1. H-transfer step from adsorbed CHC(O)CH2O to the Cu(111) surface, CHC(O)CH2O* → CHC(O)CHO* + H*: harmonic transition-state theory on optB88-vdW//rev-vdW-DF2 (remark: the same calculation in rev-vdW-DF2 missed its lab check on barriers) log10 kf(200 °C) in s⁻¹ 2.7, log10 kf(300 °C) in s⁻¹ 4.6, log10 kf(400 °C) in s⁻¹ 6.0, common logarithm of the rate constant of the back reaction in s⁻¹ per site, at 300 °C and unit coverages 4.5